DFT results

crystal	space group	case	method	calculated direct gap Eg,dir [eV]
CdHg2S2Se	Cmc2_1, orthorhombic	-	TPSSh	0.681
K2PtCl6-type Rb2TeCl6	-	-	vdW-DF2	2.445
LiAuH2S2	Pm, monoclinic	at p = 12 GPa	HSE06	2.011
AgHg2InS4	Pmn21	-	r2SCANh+SOC	0.930